Within GGA-PBEsol, the V_Ag[0] defect in monoclinic barium lanthanum silver sulfide (BaLaAgS3) (C2/m) (36-atom cell, μ_i = μ_i(pure element)) is found to have an E_form of 0.83 eV.